Computed values

amorphous SiBCN with 8% H (modelled as Si28B24N54C8H10), reaction B-N + HF → B-F + H-N of one molecule with one B-N bond, at one 1.51 Å bond picked as typical, with the attacked B bonded to 2 N and 1 C, and the leaving N to 1 B and 2 Si at angles of 124° and 140° to the bond by r2SCAN+rVV10 (remark: the glass is a bond-switching model; this glass's gap and easiest reactions may be those of defects) -> calculated gamma-point energy gap of the simulation cell before exposure to the molecule 2.25 eV, calculated cell bandgap at the Γ point with the molecule adjacent, prior to reaction 2.26 eV
SiHI2(ads) → SiHI(ads) + I(ads) on tetragonal MoSi2(110) (Mo/Si termination) by optB88-vdW//rev-vdW-DF2 (remark: not checked against measurements) -> reaction energy with each species adsorbed separately 0.12 eV
Ta(CH3O)3(NH2)(ads) → Ta(CH3O)3(NH)(ads) + H(ads) on ε-TaN(10-11) (N termination) by optB88-vdW//rev-vdW-DF2 (remark: this method puts whole depositions too far uphill) -> reaction energy with each species adsorbed separately -0.85 eV
Hf0.75Zr0.25O2:Al (Pca2₁, 12.5% cation-site substitution, 3.12% of O sites vacant for charge balance), stress-free, one quasi-random Hf21Zr7Al4O62 cell by r2SCAN (remark: not checked against measurements) -> one third of the trace of the optical dielectric tensor 4.53
hydroxylated monoclinic HfO2 (-111) facet with 2.3 terminal OH and 2.3 μ-OH groups per nm², surface Hf atom (bonded to 6 O, and to N of the adsorbate; 1.7 Å below the adsorbate-free surface's top heavy atom; one of 2 alike) beside the adsorbed product of the step O-Hf(NMe2)3* → O-Hf(NMe2)(NMeCH2)* + HNMe2 (earlier: Hf(NMe2)4 binds at O-H and loses NMe2 as HNMe2), coverage 0.76 per nm² by r2SCAN on r2SCAN+rVV10 geometries (remark: the product may have lower forms) -> ground-state Bader charge of Hf 2.63 e, Bader charge of Hf with the core hole (hole charge included) 2.72 e, CLS_max − CLS_min for Hf 4f7/2 over like atoms (initial state) 0.25 eV
reaction cyclo[C(CHC)CHCHCHCH]* → CHCHCHC(CH)CHC* on Rh(111) precovered with 3.0 I per nm², 1.01 nm² cell by harmonic transition-state theory on optB88-vdW//rev-vdW-DF2 (remark: the same calculation in rev-vdW-DF2 missed its lab check on clean surfaces' barriers) -> log10 of the forward rate constant in s⁻¹ at 200 °C -1.3, log10 of the forward rate constant in s⁻¹ at 300 °C 1.2, log10 of the forward rate constant in s⁻¹ at 400 °C 3.0, log₁₀ of the backward rate constant kb (s⁻¹) at 300 °C 9.3
reaction TiCl3I(g) → TiCl2I(g) + Cl(g) by B2GP-PLYP-D3(BJ)//ωB97X-D3(BJ) (remark: not checked against measurements) -> bond dissociation energy at 0 K 4.10 eV
amorphous mixed oxide of indium, gallium and zinc in the atomic proportions 1:1:4, Zn atom (bonded to 3 O; to 4 O without the defect; 2.00 Å from the defect) at an O vacancy (charge 0; the missing O was bonded to 4 Zn; nearest metals Zn at 1.7 Å, Zn at 1.8 Å, Zn at 2.0 Å, Zn at 2.1 Å and Zn at 2.8 Å) by HSE06 on r2SCAN geometries (remark: such values missed their lab check; a learned potential made the glass) -> nuclear quadrupole coupling constant C_Q of ⁶⁷Zn 22.5 MHz
3C-SiC (F-43m) with Al on 6.25% of the Si sites (3.0×10²¹ cm⁻³), periodic array of neutral dopants, at the undoped r2SCAN lattice, no spin-orbit coupling by r2SCAN (remark: the same calculation in HSE06 missed its lab check) -> hole optical effective mass 0.784 m_e, unscreened plasma frequency 2.31 eV
V (Im-3m), C trapped at a vacancy, C next to 6 V, including the vacancy's formation, C taken from CH4 with release of H2 by RPBE on rescaled r2SCAN geometries (remark: not checked against measurements; run without spin, though r2SCAN would give the crystal moments) -> energy of solution ΔE_sol (ZPE not included) 2.47 eV, dissolution energy with r2SCAN zero-point correction 1.94 eV
gas-phase reaction SiMe3(NHMe) → SiHMe3 + HN=CH2 by PBE0-D3(BJ) -> size of the imaginary frequency along the reaction coordinate at the transition state 622 cm-1, transition-state C-H bond length (bond being broken) 1.430 angstrom, transition-state Si-N bond length (bond being broken) 2.220 angstrom, length of the incipient Si-H bond at the first-order saddle point 1.637 angstrom
beta-Si3N4 (P63/m), Ir on Si's site, net spin 2 μB at charge -1 and 1 μB at charge -2 by HSE06 (remark: the spin is unsure; such values missed their lab check) -> emission linewidth at 0 K for hole capture by the -2 charge state 0.48 eV